formula, space group, method, result
Ga₃Al₂NP₄, No. 5, hybrid DFT (HSE06), ρ 3.700 g/cm3; average distance from each atom to its closest neighbor 2.150 Å; unit cell dimension a 11.71 Å; lattice constant b 5.246 Å; cell length c 8.274 Å; conventional unit cell angle β 134.9 degrees
PtNi₃Pd₂Si₄, No. 38, DFT (r2SCAN), ρ 9.201 g/cm3; average distance from each atom to its closest neighbor 2.390 Å; unit cell dimension a 2.840 Å; lattice constant b 9.356 Å; cell length c 9.458 Å; average distance from Ni to its 13 nearest neighbors 2.637 Å
Sb₂Ga₂STe₄Se, No. 8, r2SCAN+D3(BJ), ρ 5.967 g/cm3; average distance from each atom to its closest neighbor 2.726 Å; unit cell dimension a 20.91 Å; lattice constant b 3.913 Å; cell length c 7.125 Å; conventional unit cell angle β 106.5 degrees
SnIn₃Ni₄Cu₈, No. 107, DFT (r2SCAN), ρ 9.343 g/cm3; average distance from each atom to its closest neighbor 2.593 Å; unit cell dimension a 5.532 Å; cell length c 14.01 Å; average distance from Sn to its 12 nearest neighbors 2.664 Å; average distance from In to its 12 nearest neighbors 2.676 Å
InPd₅AgSb, No. 107, DFT (r2SCAN), ρ 10.90 g/cm3; average distance from each atom to its closest neighbor 2.768 Å; unit cell dimension a 4.806 Å; cell length c 11.56 Å; average distance from Ag to its 10 nearest neighbors 2.845 Å; average distance from Pd to its 10 nearest neighbors 2.820 Å
Zn2CdHg4STe6, Cm, hybrid DFT (HSE06), ρ 6.858 g/cm3; average distance from each atom to its closest neighbor 2.675 Å; unit cell dimension a 14.92 Å; lattice constant b 4.478 Å; cell length c 13.43 Å; conventional unit cell angle β 95.69 degrees
Ca4AlGa3O10, C2, DFT (r2SCAN), ρ 4.316 g/cm3; average distance from each atom to its closest neighbor 1.965 Å; unit cell dimension a 15.67 Å; lattice constant b 5.304 Å; cell length c 5.495 Å; conventional unit cell angle β 110.3 degrees
PbIn₃Ru₂, No. 69, DFT (r2SCAN), ρ 9.660 g/cm3; average distance from each atom to its closest neighbor 2.762 Å; unit cell dimension a 6.176 Å; lattice constant b 9.155 Å; cell length c 9.166 Å; average distance from In to its 10 nearest neighbors 3.018 Å